First-principles data

Formula & Case & Functional & Remark & Result \\
\hline
amorphous silicon nitride with 20 at.% incorporated H (SiN:H, simulated as Si$_{44}$N$_{62}$H$_{26}$) & reaction Si-N + NH3 → Si-NH2 + H-N of one molecule with one Si-N bond, for one representative 1.75 Å Si–N bond, attacked Si coordinated by 4 N, leaving N by 3 Si, at 116° and 125° to the breaking bond & PBE0-D3(BJ) on r²SCAN+rVV10 geometries & the glass is a bond-switching model; the attacked bond doesn't fully break & calculated electronic gap of the cell at k = 0 in the transition state (TS) 6.04 eV; calculated Γ-point electronic gap of the cell in the reaction's final state 5.88 eV \\
Si-rich hydrogenated amorphous silicon nitride (a-SiN:H, 13 at.% H, Si$_{52}$N$_{56}$H$_{16}$ supercell) & reaction Si-N + H2 → Si-H + H-N of one molecule with one Si-N bond, for one representative 1.75 Å Si–N bond, attacked Si coordinated by 4 N, leaving N by 3 Si, at 125° and 127° to the breaking bond & r²SCAN+rVV10 & the glass is a bond-switching model & calculated E$_{g}$(Γ) before the molecule arrives 2.51 eV; calculated Γ-point electronic gap of the cell in the initial state (molecule in place, not yet reacted) 2.51 eV; calculated Γ-point electronic gap of the cell in the reaction's final state 2.54 eV \\
a-SiCN:H (21 at.% H, Si$_{46}$N$_{32}$C$_{26}$H$_{28}$) & reaction Si-C + NH3 → Si-NH2 + H-C of one molecule with one Si-C bond, a single typical 1.88 Å bond between the attacked Si (bound to 2 N, 2 C) and the leaving C (bound to 1 H, 3 Si, angles to the bond 109°, 114°, 116°) & PBE0-D3(BJ) on r²SCAN+rVV10 geometries & the glass is a bond-switching model; this glass's gap and easiest reactions may be those of defects & calculated E$_{g}$(Γ) before the molecule arrives 3.19 eV; calculated Γ-point electronic gap of the cell in the initial state (molecule in place, not yet reacted) 3.19 eV; calculated electronic gap of the cell at k = 0 in the transition state (TS) 3.19 eV; calculated Γ-point electronic gap of the cell in the reaction's final state 3.19 eV \\
bridged organosilica glass (SiCOH) with 25% CH$_{2}$ and 75% O bridges (simulated as Si$_{32}$C$_{16}$O$_{48}$H$_{32}$) & reaction Si-C + NH3 → Si-NH2 + H-C of one molecule with one Si-C bond, one bond selected for low E$_{product}$, r = 1.84 Å, θ(Si–C–X) = 106°/111°/117°, nearest neighbors of attacked Si: 3 O and 1 C, of leaving C: 2 H and 2 Si & PBE0-D3(BJ) on r²SCAN+rVV10 geometries & the glass is a bond-switching model & calculated E$_{g}$(Γ) before the molecule arrives 7.13 eV; calculated Γ-point electronic gap of the cell in the initial state (molecule in place, not yet reacted) 6.85 eV; calculated electronic gap of the cell at k = 0 in the transition state (TS) 4.90 eV; calculated Γ-point electronic gap of the cell in the reaction's final state 6.94 eV \\
amorphous HfO2 & reaction Hf-O + H2O → Hf-OH + H-O of one molecule with one Hf-O bond, at one 2.21 Å bond picked as typical, with the attacked Hf bonded to 6 O, and the leaving O to 4 Hf at angles of 92°, 97° and 121° to the bond & PBE0-D3(BJ) on r²SCAN+rVV10 geometries & a learned potential made the glass & calculated E$_{g}$(Γ) before the molecule arrives 6.11 eV; calculated Γ-point electronic gap of the cell in the initial state (molecule in place, not yet reacted) 6.15 eV; calculated electronic gap of the cell at k = 0 in the transition state (TS) 6.17 eV; calculated Γ-point electronic gap of the cell in the reaction's final state 6.20 eV \\
TiO$_{2}$ in the amorphous state & reaction Ti-O + NH3 → Ti-NH2 + H-O of one molecule with one Ti-O bond, for one 1.79 Å Ti–O bond selected for low product energy, attacked Ti coordinated by 5 O, leaving O by 2 Ti, Ti–O–Ti angle 138° & r²SCAN+rVV10 & a learned potential made the glass & calculated E$_{g}$(Γ) before the molecule arrives 3.00 eV; calculated Γ-point electronic gap of the cell in the initial state (molecule in place, not yet reacted) 3.08 eV \\
amorphous sp²-bonded BN & reaction B-N + NH3 → B-NH2 + H-N of one molecule with one B-N bond, at one 1.47 Å bond picked as typical, with the attacked B bonded to 3 N, and the leaving N to 3 B at angles of 110° and 122° to the bond & PBE0-D3(BJ) on r²SCAN+rVV10 geometries & the glass is a bond-switching model; the attacked bond doesn't fully break & calculated electronic gap of the cell at k = 0 in the transition state (TS) 4.16 eV; calculated Γ-point electronic gap of the cell in the reaction's final state 3.82 eV \\
amorphous SiBCN with 8 at.% H (Si$_{28}$B$_{24}$N$_{54}$C$_{8}$H$_{10}$ model) & reaction B-N + HF → B-F + H-N of one molecule with one B-N bond, at one 1.45 Å bond picked for a low transition state and for a low product, with the attacked B bonded to 3 N, and the leaving N to 1 H and 2 B at angles of 104° and 118° to the bond & r²SCAN+rVV10 & the glass is a bond-switching model; this glass's gap and easiest reactions may be those of defects; the highest of 2 saddles; the attacked bond doesn't fully break & calculated electronic gap of the cell at k = 0 in the transition state (TS) 2.68 eV \\
amorphous SrTiO3 & reaction Ti-O + H2O → Ti-OH + H-O of one molecule with one Ti-O bond, at one 1.83 Å bond picked as typical, with the attacked Ti bonded to 5 O, and the leaving O to 2 Ti and 2 Sr at angles of 90°, 94° and 129° to the bond & r²SCAN+rVV10 & a learned potential made the glass & calculated E$_{g}$(Γ) before the molecule arrives 3.64 eV; calculated Γ-point electronic gap of the cell in the initial state (molecule in place, not yet reacted) 3.61 eV \\
organosilicate glass (SiCOH) with CH3/Si = 1/3 (Si$_{30}$C$_{10}$O$_{55}$H$_{30}$ model) & reaction Si-CH3 + HF → Si-F + CH4 of one molecule with one Si-CH3 bond, a single typical 1.84 Å bond between the attacked Si (bound to 3 O, 1 C) and the leaving C (bound to 3 H, 1 Si, angles to the bond 111°, 111°, 111°) & PBE0-D3(BJ) on r²SCAN+rVV10 geometries & the glass is a bond-switching model & calculated E$_{g}$(Γ) before the molecule arrives 7.95 eV; calculated Γ-point electronic gap of the cell in the initial state (molecule in place, not yet reacted) 8.01 eV; calculated electronic gap of the cell at k = 0 in the transition state (TS) 7.93 eV; calculated Γ-point electronic gap of the cell in the reaction's final state 8.08 eV \\
borophosphosilicate glass with three B and two P to 14 Si (modelled as Si28B6P4O75) & reaction Si-O + H2 → Si-H + H-O of one molecule with one Si-O bond, at one 1.62 Å bond picked as typical, with the attacked Si bonded to 4 O, and the leaving O to 2 Si at an angle of 143° to the bond & PBE0-D3(BJ) on r²SCAN+rVV10 geometries & the glass is a bond-switching model & calculated E$_{g}$(Γ) before the molecule arrives 7.73 eV; calculated Γ-point electronic gap of the cell in the initial state (molecule in place, not yet reacted) 7.80 eV; calculated Γ-point electronic gap of the cell in the reaction's final state 7.76 eV \\
a-SiC:H with 42 at.% H (modeled as Si$_{40}$C$_{44}$H$_{60}$) & reaction Si-Si + HCl → Si-Cl + H-Si of one molecule with one Si-Si bond, at a representative 2.39 Å Si–Si bond, attacked Si coordinated by 1 H, 2 C and 1 Si, leaving Si by 2 C and 2 Si at 95°, 115° and 130° to the bond & r²SCAN+rVV10 & the glass is a bond-switching model & calculated E$_{g}$(Γ) before the molecule arrives 2.84 eV; calculated Γ-point electronic gap of the cell in the initial state (molecule in place, not yet reacted) 2.88 eV; calculated Γ-point electronic gap of the cell in the reaction's final state 2.84 eV \\
amorphous silicon oxyfluoride (SiOF) whose F atomic fraction is 7% (represented by Si$_{36}$F$_{8}$O$_{68}$) & reaction Si-O + HF → Si-F + H-O of one molecule with one Si-O bond, representative scissile bond of 1.62 Å, attacked Si center 4-fold coordinated by O, departing O 2-fold by Si with a bond angle of 150° & r²SCAN+rVV10 & the glass is a bond-switching model & calculated E$_{g}$(Γ) before the molecule arrives 6.45 eV; calculated Γ-point electronic gap of the cell in the initial state (molecule in place, not yet reacted) 6.46 eV; calculated electronic gap of the cell at k = 0 in the transition state (TS) 6.26 eV; calculated Γ-point electronic gap of the cell in the reaction's final state 6.30 eV \\
borosilicate glass (BSG) with 4 B atoms per 15 Si atoms (Si$_{30}$B$_{8}$O$_{72}$ cell) & reaction Si-O + HF → Si-F + H-O of one molecule with one Si-O bond, representative scissile bond of 1.61 Å, attacked Si center 4-fold coordinated by O, departing O 2-fold by Si with a bond angle of 148° & r²SCAN+rVV10 & the glass is a bond-switching model & calculated E$_{g}$(Γ) before the molecule arrives 6.20 eV; calculated Γ-point electronic gap of the cell in the initial state (molecule in place, not yet reacted) 6.21 eV; calculated electronic gap of the cell at k = 0 in the transition state (TS) 6.16 eV; calculated Γ-point electronic gap of the cell in the reaction's final state 6.18 eV \\
Y$_{2}$O$_{3}$ in the amorphous state & reaction Y-O + HF → Y-F + H-O of one molecule with one Y-O bond, for one 2.19 Å Y–O linkage taken as typical, its attacked Y having 6 bonds to O and its outgoing O bridging 4 Y at 107°, 110° and 133° to the linkage & PBE0-D3(BJ) on r²SCAN+rVV10 geometries & a learned potential made the glass; the molecule falls apart with no barrier; the attacked bond doesn't fully break & calculated Γ-point electronic gap of the cell in the reaction's final state 6.08 eV \\
Si$_{2}$N$_{2}$O in the amorphous state & reaction Si-O + HF → Si-F + H-O of one molecule with one Si-O bond, single typical site: bond length 1.64 Å, Si under attack with 1 O and 3 N neighbors, departing O with 2 Si neighbors and a bond angle of 122° & PBE0-D3(BJ) on r²SCAN+rVV10 geometries & a learned potential made the glass & calculated E$_{g}$(Γ) before the molecule arrives 5.91 eV; calculated Γ-point electronic gap of the cell in the initial state (molecule in place, not yet reacted) 5.91 eV \\
a-SiCN:H (39 at.% H, Si$_{36}$N$_{22}$C$_{28}$H$_{54}$) & reaction Si-CH3 + H2O → Si-OH + CH4 of one molecule with one Si-CH3 bond, one bond chosen for a low TS, 1.87 Å long, coordination 2 N + 2 C at the attacked Si and 3 H + 1 Si at the leaving C, angles to the bond at that C 109°, 110°, 114° & PBE0-D3(BJ) on r²SCAN+rVV10 geometries & the glass is a bond-switching model & calculated E$_{g}$(Γ) before the molecule arrives 5.39 eV; calculated Γ-point electronic gap of the cell in the initial state (molecule in place, not yet reacted) 5.36 eV; calculated electronic gap of the cell at k = 0 in the transition state (TS) 5.40 eV; calculated Γ-point electronic gap of the cell in the reaction's final state 5.40 eV \\
low-k organosilicate glass (SiCOH) with a 1:1 CH3:Si ratio (Si$_{22}$C$_{22}$O$_{33}$H$_{66}$ supercell) & reaction Si-CH3 + NH3 → Si-NH2 + CH4 of one molecule with one Si-CH3 bond, a single typical 1.85 Å bond between the attacked Si (bound to 3 O, 1 C) and the leaving C (bound to 3 H, 1 Si, angles to the bond 110°, 111°, 112°) & PBE0-D3(BJ) on r²SCAN+rVV10 geometries & the glass is a bond-switching model & calculated E$_{g}$(Γ) before the molecule arrives 7.65 eV; calculated Γ-point electronic gap of the cell in the initial state (molecule in place, not yet reacted) 7.26 eV; calculated electronic gap of the cell at k = 0 in the transition state (TS) 6.52 eV; calculated Γ-point electronic gap of the cell in the reaction's final state 7.01 eV \\
amorphous SiO_x network with stoichiometry x = 1.75 (represented by Si$_{40}$O$_{70}$) & reaction Si-O + HF → Si-F + H-O of one molecule with one Si-O bond, for a representative 1.63 Å Si–O bond, attacked Si coordinated by 3 O and 1 Si, leaving O by 2 Si, Si–O–Si angle 147° & PBE0-D3(BJ) on r²SCAN+rVV10 geometries & the glass is a bond-switching model & calculated E$_{g}$(Γ) before the molecule arrives 6.37 eV; calculated Γ-point electronic gap of the cell in the initial state (molecule in place, not yet reacted) 6.41 eV \\
Zn$_{2}$SiO$_{4}$ in the amorphous state & reaction Zn-O + H2O → Zn-OH + H-O of one molecule with one Zn-O bond, local geometry of one 1.88 Å bond selected for an energetically low transition state: target Zn linked to 5 O, outgoing O to 1 Si and 1 Zn at 145° relative to the reacting bond & PBE0-D3(BJ) on r²SCAN+rVV10 geometries & a learned potential made the glass & calculated E$_{g}$(Γ) before the molecule arrives 4.85 eV \\
Si$_{36}$O$_{75}$H$_{6}$ model of amorphous SiO$_{2}$ with a 1:6 OH-to-Si ratio & reaction Si-OH + HF → Si-F + H2O of one molecule with one Si-OH bond, at one 1.6 Å bond selected for low product energy, attacked Si coordinated by 4 O, leaving O by 1 H and 1 Si, Si–O–H angle 118° & PBE0-D3(BJ) on r²SCAN+rVV10 geometries & the glass is a bond-switching model; the highest of 2 saddles & calculated electronic gap of the cell at k = 0 in the transition state (TS) 8.09 eV \\
Al$_{2}$SiO$_{5}$ in the amorphous state & reaction Al-O + H2O → Al-OH + H-O of one molecule with one Al-O bond, for cleavage of one 1.7 Å bond chosen for its low transition- and final-state energies, with attack on Al bound to 4 O and the leaving O bridging 2 Al at 126° & r²SCAN+rVV10 & a learned potential made the glass; the attacked bond doesn't fully break & calculated electronic gap of the cell at k = 0 in the transition state (TS) 4.69 eV; calculated Γ-point electronic gap of the cell in the reaction's final state 4.70 eV \\
HfAl$_{2}$O$_{5}$ in the amorphous state & reaction Hf-O + HF → Hf-F + H-O of one molecule with one Hf-O bond, one scissile bond of 2.12 Å picked for a low-energy TS, attacked Hf centre bearing 6 O, departing O bearing 2 Al and 1 Hf at 100° and 106° to the scissile bond & r²SCAN+rVV10 & a learned potential made the glass; the molecule falls apart with no barrier; the attacked bond doesn't fully break & calculated Γ-point electronic gap of the cell in the reaction's final state 4.64 eV \\
amorphous InGaZnO4 & reaction Ga-O + HF → Ga-F + H-O of one molecule with one Ga-O bond, at one 1.92 Å bond picked as typical, with the attacked Ga bonded to 5 O, and the leaving O to 1 Ga, 2 Zn and 1 In at angles of 102°, 105° and 109° to the bond & r²SCAN+rVV10 & a learned potential made the glass; the molecule falls apart with no barrier; the attacked bond doesn't fully break & calculated Γ-point electronic gap of the cell in the reaction's final state 1.56 eV \\